Mo3S2Se4 [Cm, #8] | r2SCAN+D3(BJ) | theoretical E_gap: 0.95 eV
CoMoAs2 (10-10) [P63/mmc, #194], slab thickness = 5.9 Å | HSE06 | theoretical E_gap: 0.00 eV
CaB2C2 [I4/mcm] | HSE06 | theoretical E_gap: 1.01 eV
La2SbSe [R-3m], (11-20) surface, 4.4 Å film | HSEsol | theoretical E_gap: 0.00 eV
Li2PbGeCl6 [R3, #146] | HSE06 | theoretical E_gap: 4.76 eV
Y5InSe4 [I4/m, #87] | GGA-PBEsol | theoretical E_gap: 0.00 eV
SrTaNO2 [Ima2, #46] | HSE06 | theoretical E_gap: 1.80 eV [measured: SrTaNO2 (I4/mcm): band gap = 2.1 eV]
Sn3BiTe4 [R-3m], (10-10) surface, 6.6 Å film | r²SCAN | theoretical E_gap: 0.00 eV